Within r2SCAN meta-GGA, Sn3B4O9 (P21/c) is found to have an O 2p orbital occupancy per atom of 4.9 and an O 2p-band center vs. VBM (occupied states) of -4.51 eV.
La6Zn5Bi (Cmmm) was studied in r2SCAN meta-GGA, where its La 5d orbital occupancy per atom equals 2.6, its centre of gravity of the occupied La 5d states with respect to the Fermi energy equals -1.56 eV, its La 4f orbital occupancy per atom equals 0.2, its centre of gravity of the occupied La 4f states with respect to the Fermi energy equals -1.02 eV, its Zn 3d orbital occupancy per atom equals 9.9 and its centre of gravity of the occupied Zn 3d states with respect to the Fermi energy equals -7.09 eV.
Ca₂Ag₉Zn₃ (C222) was studied in r2SCAN meta-GGA, where its Ag 4d orbital occupancy per atom equals 9.9, its centre of gravity of the occupied Ag 4d states with respect to the Fermi energy equals -5.12 eV, its Zn 3d orbital occupancy per atom equals 10 and its centre of gravity of the occupied Zn 3d states with respect to the Fermi energy equals -7.55 eV.
Within r2SCAN meta-GGA, ScNb₃Mn₈ (Cm) is found to have a Sc 3d orbital occupancy per atom of 1.9, a centre of gravity of the occupied Sc 3d states with respect to the Fermi energy of -1.73 eV, a Nb 4d orbital occupancy per atom of 4.4, a centre of gravity of the occupied Nb 4d states with respect to the Fermi energy of -1.88 eV, a Mn 3d orbital occupancy per atom of 5.7 and a centre of gravity of the occupied Mn 3d states with respect to the Fermi energy of -2.85 eV.
VPt9Ga2 (P4/mmm) was studied in r2SCAN meta-GGA, where its V 3d orbital occupancy per atom equals 3.7, its centre of gravity of the occupied V 3d states with respect to the Fermi energy equals -2.42 eV, its Pt 5d orbital occupancy per atom equals 8.9, its centre of gravity of the occupied Pt 5d states with respect to the Fermi energy equals -3.65 eV, its Ga 4s orbital occupancy per atom equals 1.3 and its centre of gravity of the occupied Ga 4s states with respect to the Fermi energy equals -6.99 eV.
Within r2SCAN meta-GGA, HfVRhAl (F-43m) is found to have an Al 3p orbital occupancy per atom of 2.5 and an Al 3p-band center vs. VBM (occupied states) of -3.10 eV.
Rb₂ZrS₄ (Pbca) was studied in r2SCAN+rVV10, where its Rb 4p orbital occupancy per atom equals 6.0, its Rb 4p-band center vs. VBM (occupied states) equals -10.41 eV, its Zr 4d orbital occupancy per atom equals 2.6, its S 3p orbital occupancy per atom equals 4.7 and its S 3p-band center vs. VBM (occupied states) equals -2.21 eV.
Within r2SCAN+U+rVV10, LiMn₃Al₂O₆(OH)₆ (C2/m) is found to have a H 1s orbital occupancy per atom of 0.3 and a H 1s-band center vs. VBM (occupied states) of -6.97 eV.
Within r2SCAN+rVV10, Rb₂Na₃CuAs₂ (P6₃/mmc) is found to have a Rb 4p orbital occupancy per atom of 6.0, a Rb 4p-band center vs. VBM (occupied states) of -12.40 eV, a Cu 3d orbital occupancy per atom of 9.8, a Cu 3d-band center vs. VBM (occupied states) of -2.39 eV, an As 4s orbital occupancy per atom of 1.8 and an As 4s-band center vs. VBM (occupied states) of -9.64 eV.
CsCl-type DyZn was studied in r2SCAN meta-GGA, where its Dy 5d orbital occupancy per atom equals 2.6, its centre of gravity of the occupied Dy 5d states with respect to the Fermi energy equals -1.83 eV, its Zn 3d orbital occupancy per atom equals 9.9 and its centre of gravity of the occupied Zn 3d states with respect to the Fermi energy equals -7.23 eV.
Within r2SCAN meta-GGA, LiBa2CoH6 (P-3m1) is found to have a Ba 5p orbital occupancy per atom of 6.0, a Ba 5p-band center vs. VBM (occupied states) of -14.31 eV, a Co 3d orbital occupancy per atom of 8.0, a Co 3d-band center vs. VBM (occupied states) of -1.97 eV, a H 1s orbital occupancy per atom of 1.5 and a H 1s-band center vs. VBM (occupied states) of -4.66 eV.
Na₃LaHo₂Se₆ (C2/m) was studied in r2SCAN+rVV10, where its La 5d orbital occupancy per atom equals 1.8, its La 4f orbital occupancy per atom equals 0.2, its La 4f-band center vs. VBM (occupied states) equals -0.92 eV, its Ho 5d orbital occupancy per atom equals 1.8, its Se 4p orbital occupancy per atom equals 4.9 and its Se 4p-band center vs. VBM (occupied states) equals -1.51 eV.
SrMg₂InGa (I4mm) was studied in r2SCAN meta-GGA, where its In 5s orbital occupancy per atom equals 1.5, its centre of gravity of the occupied In 5s states with respect to the Fermi energy equals -5.55 eV, its In 5p orbital occupancy per atom equals 3.2, its centre of gravity of the occupied In 5p states with respect to the Fermi energy equals -1.68 eV, its Ga 4s orbital occupancy per atom equals 1.5 and its centre of gravity of the occupied Ga 4s states with respect to the Fermi energy equals -6.09 eV.
ScRh₃Sb₂ (C2/m) was studied in r2SCAN meta-GGA, where its Sb 5p orbital occupancy per atom equals 3.4 and its centre of gravity of the occupied Sb 5p states with respect to the Fermi energy equals -4.41 eV.
BaIrBi₂ (Cmcm) was studied in r2SCAN+rVV10, where its Bi 6p orbital occupancy per atom equals 3.6 and its centre of gravity of the occupied Bi 6p states with respect to the Fermi energy equals -3.05 eV.
Within r2SCAN meta-GGA, VGa₂Al₈ (C2/m) is found to have a V 3d orbital occupancy per atom of 4.1, a centre of gravity of the occupied V 3d states with respect to the Fermi energy of -1.65 eV, a Ga 4s orbital occupancy per atom of 1.1, a centre of gravity of the occupied Ga 4s states with respect to the Fermi energy of -5.85 eV, a Ga 4p orbital occupancy per atom of 2.1 and a centre of gravity of the occupied Ga 4p states with respect to the Fermi energy of -4.45 eV.
Within r2SCAN+rVV10, BaPd₂As (I4₁/amd) is found to have an As 4p orbital occupancy per atom of 4.1 and a centre of gravity of the occupied As 4p states with respect to the Fermi energy of -2.74 eV.
Rb4NaNp3O12 (I4/mmm) was studied in r2SCAN+U, where its Rb 4p orbital occupancy per atom equals 5.9, its Rb 4p-band center vs. VBM (occupied states) equals -8.78 eV, its Np 6d orbital occupancy per atom equals 1.7, its Np 6d-band center vs. VBM (occupied states) equals -3.04 eV, its Np 5f orbital occupancy per atom equals 3.6 and its Np 5f-band center vs. VBM (occupied states) equals -1.52 eV.
Within r2SCAN meta-GGA, Ba₂Mg₄Ga₃Al (P-4m2) is found to have a Ba 5p orbital occupancy per atom of 6.0, a centre of gravity of the occupied Ba 5p states with respect to the Fermi energy of -13.49 eV, a Ga 4s orbital occupancy per atom of 1.6, a centre of gravity of the occupied Ga 4s states with respect to the Fermi energy of -5.82 eV, a Ga 4p orbital occupancy per atom of 3.3 and a centre of gravity of the occupied Ga 4p states with respect to the Fermi energy of -1.38 eV.
BaLa₂YRu (P4/mmm) was studied in r2SCAN meta-GGA, where its Y 4d orbital occupancy per atom equals 1.8, its centre of gravity of the occupied Y 4d states with respect to the Fermi energy equals -1.37 eV, its Ru 4d orbital occupancy per atom equals 7.5 and its centre of gravity of the occupied Ru 4d states with respect to the Fermi energy equals -2.28 eV.
Ba₂Au₂Al (C2/m) was studied in r2SCAN meta-GGA, where its Ba 5p orbital occupancy per atom equals 6.0, its centre of gravity of the occupied Ba 5p states with respect to the Fermi energy equals -14.22 eV, its Au 5d orbital occupancy per atom equals 9.8, its centre of gravity of the occupied Au 5d states with respect to the Fermi energy equals -4.82 eV, its Al 3p orbital occupancy per atom equals 2.7 and its centre of gravity of the occupied Al 3p states with respect to the Fermi energy equals -2.61 eV.
Within r2SCAN meta-GGA, Sc5PdPt2 (Pbam) is found to have a Sc 3d orbital occupancy per atom of 1.8, a centre of gravity of the occupied Sc 3d states with respect to the Fermi energy of -2.10 eV, a Pd 4d orbital occupancy per atom of 9.3, a centre of gravity of the occupied Pd 4d states with respect to the Fermi energy of -4.07 eV, a Pt 5d orbital occupancy per atom of 9.0 and a centre of gravity of the occupied Pt 5d states with respect to the Fermi energy of -3.69 eV.
Ag2NbO2(PO4) (C2/m) was studied in r2SCAN meta-GGA, where its Ag 4d orbital occupancy per atom equals 9.9, its Ag 4d-band center vs. VBM (occupied states) equals -1.30 eV, its Nb 4d orbital occupancy per atom equals 2.6, its Nb 4d-band center vs. VBM (occupied states) equals -4.35 eV, its P 3p orbital occupancy per atom equals 1.0 and its P 3p-band center vs. VBM (occupied states) equals -6.17 eV.
Cr2IrB2 (Pnnm) was studied in r2SCAN meta-GGA, where its Cr 3d orbital occupancy per atom equals 5.0, its centre of gravity of the occupied Cr 3d states with respect to the Fermi energy equals -2.46 eV, its Ir 5d orbital occupancy per atom equals 7.8, its centre of gravity of the occupied Ir 5d states with respect to the Fermi energy equals -3.98 eV, its B 2p orbital occupancy per atom equals 2.6 and its centre of gravity of the occupied B 2p states with respect to the Fermi energy equals -5.02 eV.